Simulation summary

## MgZn3O4 [Pmm2]
DFT (PBE) results
remark: doubtful
static k value: 9

## macedonite (PbTiO3)
DFT (PBEsol) results
static k value: 78
measured: static permittivity 200 (perovskite, approximate value)

## YHF2 [P4/mmm]
DFT (PBEsol) results
static k value: 7

## NaLiNb2O6 [R3], at 4 GPa
DFT (PBEsol) results
static k value: 40